First-principles data

| Compound | Symmetry | System | Functional | Calculated band gap [eV] |
|---|---|---|---|---|
| AlBrI2 | P-1 | at 2 GPa | SCAN0 | 4.69 |